{"formula": "amorphous InGaZnO4", "case": "O atom (of a hydroxyl; neighbours Zn at 1.94 Å (which has 4 O), Ga at 1.94 Å (5 O); H at 0.994 Å; 0.99 Å from the defect) at interstitial H (charge -1; as a hydroxyl; nearest metals Zn at 2.4 Å, Ga at 2.5 Å, Ga at 2.7 Å, Zn at 2.9 Å and Zn at 2.9 Å)", "xc": "LAK on r2SCAN geometries", "remark": "such values missed their lab check; a learned potential made the glass; it may ionize in a larger cell; metals trap two of the electrons, and in HSE06 such forms are almost never as stable as charge +1", "quadrupole coupling C_Q of ¹⁷O [MHz]": 5.49, "field-gradient asymmetry η": 0.83}